First-principles data

Compound & Symmetry & Case & Theory & Remark & Result \\
\hline
TaPd6Te & P4/mmm & neutral Pd vacancy (next to 8 Pd and 4 Te), 32-atom cell & hybrid DFT (HSE06) & - & mean density of states in a window of roughly ±0.4 eV centred on E$_{F}$ 0.349 states/eV per atom \\
Fe$_{5}$Pt$_{4}$Pd & #12 & $\mathrm{Pd_{Pt}}$[0] (next to 8 Fe and 4 Pt), supercell size: 30 atoms & DFT-LDA & - & mean density of states in a window of roughly ±0.4 eV centred on E$_{F}$ 0.804 states/eV per atom; spin polarisation near the Fermi level -37.80 %; net spin magnetization integrated over the cell 48.17 Bohr magnetons; maximum spin magnetic moment on a single atom 2.839 Bohr magnetons \\
Ta$_{3}$Mo$_{8}$(100) & #12 & film thickness 11.3 Å & SG4 & doubtful: it includes the strain energy of another functional's geometry & γ$_{surf}$ 3.83 J m⁻² \\
CaMg$_{6}$Cu$_{6}$ & #191 & $\mathrm{Ca_{Mg}}$[0] (14-fold site), supercell size: 39 atoms, reference: pure elements & hybrid DFT (HSE06) & doubtful: it includes the strain energy of another functional's geometry & formation energy E$_{f}$ 0.50 eV \\
Pt$_{2}$Si$_{3}$ & #194 & - & hybrid DFT (HSE06) & - & mean density of states in a window of roughly ±0.4 eV centred on E$_{F}$ 0.215 states/eV per atom \\
CaCu$_{2}$As$_{2}$ & #129 & - & DFT (PBEsol) & - & E$_{form}$ -0.53 eV atom⁻¹ \\
beta-Li$_{3}$TaO$_{4}$ & #15 & $\mathrm{Pt_{Li}}$ (site 3 of 3), 1 out of 12 & DFT (PBEsol) & - & computed ε(lowest unoccupied) − ε(highest occupied) 0.110 eV \\
CsCaSbCl$_{6}$(11$\bar{2}$0) & #149 & film thickness 10.5 Å & optPBE-vdW & doubtful: it includes the strain energy of another functional's geometry & γ$_{surf}$ 0.28 J m⁻² \\
V$_{2}$RhPd$_{2}$ & #139 & - & DFT (PBEsol) & - & E$_{form}$ -0.33 eV atom⁻¹ \\
SrMgZn$_{2}$F$_{8}$(100) & #65 & film thickness 10.1 Å & hybrid DFT (HSE06) & - & IP 9.78 eV \\
ZrNbTe$_{4}$ & #164 & $\mathrm{Ta_{Nb}}$, 1 out of 4 & rVV10 & - & mean density of states in a window of roughly ±0.4 eV centred on E$_{F}$ 0.523 states/eV per atom \\
Mo$_{2}$Co$_{3}$NiSi$_{6}$ & #6 & - & DFT (r2SCAN) & - & volume per atom 13.4 A^3/atom \\